| formula | symmetry | method | result |
|---|---|---|---|
| Cu3Au-type HfPt3 | - | r²SCAN | unscreened plasma frequency 2.35 eV; root-mean-square Fermi velocity 8.30 ×10⁵ m/s; ρ0 × λ 80.3 ×10⁻¹⁶ Ω m² |
| Ca2NiIr3Si4 | No. 115 | r²SCAN | unscreened plasma frequency 4.04 eV; root-mean-square Fermi velocity 4.04 ×10⁵ m/s; ρ0 × λ 13.4 ×10⁻¹⁶ Ω m²; lowest free-carrier plasma energy 2.31 eV; maximum plasma frequency 4.67 eV; product of resistivity and electron mean free path along the most favourable axis 10.3 ×10⁻¹⁶ Ω m² |
| Sc3ZrAs4 | Cmmm | r²SCAN | unscreened plasma frequency 4.03 eV; root-mean-square Fermi velocity 7.35 ×10⁵ m/s; ρ0 × λ 22.4 ×10⁻¹⁶ Ω m²; lowest free-carrier plasma energy 3.98 eV; maximum plasma frequency 4.09 eV; product of resistivity and electron mean free path along the most favourable axis 21.9 ×10⁻¹⁶ Ω m² |
| Y6In2Ga | No. 189 | r²SCAN | unscreened plasma frequency 2.64 eV; root-mean-square Fermi velocity 3.60 ×10⁵ m/s; ρ0 × λ 27.7 ×10⁻¹⁶ Ω m²; lowest free-carrier plasma energy 1.18 eV; maximum plasma frequency 4.26 eV; product of resistivity and electron mean free path along the most favourable axis 11.0 ×10⁻¹⁶ Ω m² |
| V6GaSi | Pm-3 | r²SCAN | unscreened plasma frequency 3.42 eV; root-mean-square Fermi velocity 2.51 ×10⁵ m/s; ρ0 × λ 11.4 ×10⁻¹⁶ Ω m²; spin polarization of the current -19 % |
| SrAu2Bi2 | No. 139 | r2SCAN+rVV10 | unscreened plasma frequency 5.67 eV; root-mean-square Fermi velocity 10.6 ×10⁵ m/s; ρ0 × λ 17.1 ×10⁻¹⁶ Ω m²; lowest free-carrier plasma energy 1.93 eV; maximum plasma frequency 6.80 eV; product of resistivity and electron mean free path along the most favourable axis 12.0 ×10⁻¹⁶ Ω m² |
| Rb3Ag2PdBr9 | No. 164 | r2SCAN+rVV10 | unscreened plasma frequency 1.82 eV; root-mean-square Fermi velocity 3.95 ×10⁵ m/s; ρ0 × λ 60.4 ×10⁻¹⁶ Ω m²; lowest free-carrier plasma energy 1.80 eV; maximum plasma frequency 1.87 eV; product of resistivity and electron mean free path along the most favourable axis 56.4 ×10⁻¹⁶ Ω m² |
| Mn3SnC | No. 221 | r²SCAN | unscreened plasma frequency 2.51 eV; root-mean-square Fermi velocity 2.05 ×10⁵ m/s; ρ0 × λ 17.8 ×10⁻¹⁶ Ω m² |
| Mo2Rh6Pt | No. 12 | r²SCAN | unscreened plasma frequency 3.90 eV; root-mean-square Fermi velocity 3.08 ×10⁵ m/s; ρ0 × λ 11.3 ×10⁻¹⁶ Ω m²; lowest free-carrier plasma energy 3.63 eV; maximum plasma frequency 4.05 eV; product of resistivity and electron mean free path along the most favourable axis 10.1 ×10⁻¹⁶ Ω m² |
| Na2CrV2Se6 | No. 12 | r²SCAN | unscreened plasma frequency 0.62 eV; root-mean-square Fermi velocity 1.14 ×10⁵ m/s; ρ0 × λ 158 ×10⁻¹⁶ Ω m²; lowest free-carrier plasma energy 0.32 eV; maximum plasma frequency 0.74 eV; product of resistivity and electron mean free path along the most favourable axis 117 ×10⁻¹⁶ Ω m² |
| YPt4 | No. 74 | r²SCAN | unscreened plasma frequency 4.27 eV; root-mean-square Fermi velocity 4.31 ×10⁵ m/s; ρ0 × λ 13.2 ×10⁻¹⁶ Ω m²; lowest free-carrier plasma energy 2.79 eV; maximum plasma frequency 5.35 eV; product of resistivity and electron mean free path along the most favourable axis 9.00 ×10⁻¹⁶ Ω m² |
| YAgGe2 | No. 11 | r²SCAN | unscreened plasma frequency 2.69 eV; root-mean-square Fermi velocity 5.35 ×10⁵ m/s; ρ0 × λ 39.0 ×10⁻¹⁶ Ω m²; lowest free-carrier plasma energy 2.52 eV; maximum plasma frequency 2.84 eV; product of resistivity and electron mean free path along the most favourable axis 34.9 ×10⁻¹⁶ Ω m² |
| Mg6Ir11B5 | No. 25 | r²SCAN | unscreened plasma frequency 4.49 eV; root-mean-square Fermi velocity 6.18 ×10⁵ m/s; ρ0 × λ 16.0 ×10⁻¹⁶ Ω m²; lowest free-carrier plasma energy 2.74 eV; maximum plasma frequency 6.24 eV; product of resistivity and electron mean free path along the most favourable axis 8.91 ×10⁻¹⁶ Ω m² |
| Zr2AuGe2 | P4/mbm | r²SCAN | unscreened plasma frequency 2.71 eV; root-mean-square Fermi velocity 3.99 ×10⁵ m/s; ρ0 × λ 28.5 ×10⁻¹⁶ Ω m²; lowest free-carrier plasma energy 2.04 eV; maximum plasma frequency 3.70 eV; product of resistivity and electron mean free path along the most favourable axis 16.0 ×10⁻¹⁶ Ω m² |
| CaMg6Ag6 | No. 71 | r²SCAN | unscreened plasma frequency 5.74 eV; root-mean-square Fermi velocity 7.88 ×10⁵ m/s; ρ0 × λ 12.8 ×10⁻¹⁶ Ω m²; lowest free-carrier plasma energy 5.41 eV; maximum plasma frequency 6.28 eV; product of resistivity and electron mean free path along the most favourable axis 11.0 ×10⁻¹⁶ Ω m² |
| La3Ru2Ga4 | No. 12 | r²SCAN | unscreened plasma frequency 2.63 eV; root-mean-square Fermi velocity 3.75 ×10⁵ m/s; ρ0 × λ 27.9 ×10⁻¹⁶ Ω m²; lowest free-carrier plasma energy 2.09 eV; maximum plasma frequency 3.35 eV; product of resistivity and electron mean free path along the most favourable axis 18.0 ×10⁻¹⁶ Ω m² |
| La2MgFeC | No. 123 | r²SCAN | unscreened plasma frequency 2.16 eV; root-mean-square Fermi velocity 2.27 ×10⁵ m/s; ρ0 × λ 27.8 ×10⁻¹⁶ Ω m²; lowest free-carrier plasma energy 1.85 eV; maximum plasma frequency 2.29 eV; product of resistivity and electron mean free path along the most favourable axis 25.9 ×10⁻¹⁶ Ω m² |
| NiRu4P3 | No. 186 | r²SCAN | unscreened plasma frequency 4.40 eV; root-mean-square Fermi velocity 4.97 ×10⁵ m/s; ρ0 × λ 13.2 ×10⁻¹⁶ Ω m²; lowest free-carrier plasma energy 3.28 eV; maximum plasma frequency 4.87 eV; product of resistivity and electron mean free path along the most favourable axis 10.9 ×10⁻¹⁶ Ω m² |
| SrAlSn3 | No. 107 | r²SCAN | unscreened plasma frequency 5.98 eV; root-mean-square Fermi velocity 11.0 ×10⁵ m/s; ρ0 × λ 16.1 ×10⁻¹⁶ Ω m²; lowest free-carrier plasma energy 1.70 eV; maximum plasma frequency 7.23 eV; product of resistivity and electron mean free path along the most favourable axis 11.2 ×10⁻¹⁶ Ω m² |
| Zr2Cd | No. 139 | r²SCAN | unscreened plasma frequency 4.15 eV; root-mean-square Fermi velocity 4.11 ×10⁵ m/s; ρ0 × λ 13.2 ×10⁻¹⁶ Ω m²; lowest free-carrier plasma energy 3.93 eV; maximum plasma frequency 4.26 eV; product of resistivity and electron mean free path along the most favourable axis 11.6 ×10⁻¹⁶ Ω m² |
| La3Au4In4 | No. 71 | r²SCAN | unscreened plasma frequency 3.19 eV; root-mean-square Fermi velocity 3.91 ×10⁵ m/s; ρ0 × λ 20.8 ×10⁻¹⁶ Ω m²; lowest free-carrier plasma energy 2.62 eV; maximum plasma frequency 4.00 eV; product of resistivity and electron mean free path along the most favourable axis 13.3 ×10⁻¹⁶ Ω m² |
| BaAg5Ga2 | No. 71 | r²SCAN | unscreened plasma frequency 5.09 eV; root-mean-square Fermi velocity 7.34 ×10⁵ m/s; ρ0 × λ 14.6 ×10⁻¹⁶ Ω m²; lowest free-carrier plasma energy 3.83 eV; maximum plasma frequency 5.71 eV; product of resistivity and electron mean free path along the most favourable axis 11.4 ×10⁻¹⁶ Ω m² |
| CeHf3N4 | R-3m | r²SCAN | unscreened plasma frequency 4.88 eV; root-mean-square Fermi velocity 5.48 ×10⁵ m/s; ρ0 × λ 12.3 ×10⁻¹⁶ Ω m²; lowest free-carrier plasma energy 4.66 eV; maximum plasma frequency 5.29 eV; product of resistivity and electron mean free path along the most favourable axis 11.1 ×10⁻¹⁶ Ω m² |
| Sc3Zr3MnTe2 | No. 189 | r²SCAN | unscreened plasma frequency 2.28 eV; root-mean-square Fermi velocity 2.71 ×10⁵ m/s; ρ0 × λ 26.8 ×10⁻¹⁶ Ω m²; lowest free-carrier plasma energy 1.61 eV; maximum plasma frequency 3.23 eV; product of resistivity and electron mean free path along the most favourable axis 13.8 ×10⁻¹⁶ Ω m² |